Calculations on the (11-20) facet of trigonal Al2InP2As [P3m1, #156] (8.0 Å film) with r2SCAN (remark: doubtful: it includes the strain energy of another functional's geometry) yield a surface energy of 0.81 J/m².

Calculations on the point defect Si_{Ga} in trigonal AlGaAsSb [P3m1, #156] (1 in 9) with SevenNet-l3i5 (machine-learned potential) yield a substitution energy of 0.90 eV.